Calculated properties

## γ-tin(IV) nitride
r²SCAN+rVV10 results
formation energy from the elements: -0.02 eV/atom

## Al3Ru2Ni (Pmma, orthorhombic)
r²SCAN, from the Fermi surface results
average plasma frequency: 4.46 eV

## TiAl12 (Cmmm)
DFT-r2SCAN results
bulk elastic modulus: 99 GPa

## AuMgTe2 (P-3m1, trigonal), (10-14) surface
r²SCAN+rVV10 results
remark: perhaps lowered by a distortion
surface energy σ: 0.26 J/m²

## Hf4TaGe3 (I4/mcm)
DFT-r2SCAN results
bulk elastic modulus: 154 GPa

## Sc31CuSe32S16 (C2/m, monoclinic)
r²SCANh results
theoretical energy band gap: 0.98 eV

## UCo2B2 (I4/mmm), (116) surface, no spin
DFT-PBEsol results
surface energy σ: 2.59 J/m²

## Cd(OH)F (P-3m1)
r²SCAN+rVV10 results
volume per atom: 11.3 Å3/atom

## Co6Ta2O15Te2 (R32, rhombohedral)
r²SCAN+U+rVV10 results
maximum local moment m_max: 2.62 μ_B
saturation magnetic polarisation Js: 0.00 T
magnetic energy difference ΔE = E_other − EFM (lowest-energy other order): -3 meV per magnetic atom

## RbCsC2O4 (Pnma, orthorhombic)
DFT-HSE06 results
theoretical minimum vertical gap between the valence and conduction bands: 4.81 eV
theoretical band gap including spin-orbit coupling: 4.78 eV

## LuScPd2 (Fm-3m)
DFT-r2SCAN results
formation energy from the elements: -0.92 eV/atom

## Pd2Ta3Hg6S6 (P321, trigonal)
DFT-r2SCAN results
formation energy from the elements: -0.65 eV/atom

## W7Na16TeO32 (P-43m, cubic)
DFT-HSE06 results
theoretical energy band gap: 5.30 eV

## WNi6Sn (Pmmn)
DFT-r2SCAN results
D_calc: 11.27 g/cc
decomposition energy (negative if stable): 24 meV per atom
cohesion energy: 4.97 eV/atom
electronic density of states at the Fermi level N(EF): 0.58 per eV per atom

## Zr10Sn3Ge4 (P31m), no spin
DFT-r2SCAN results
shear modulus μ: 70 GPa
Young's modulus of elasticity: 176 GPa

## Ir2La2CsSi7 (Cmcm, orthorhombic)
DFT-PBEsol results
shear modulus μ: 30 GPa
Young's modulus of elasticity: 72 GPa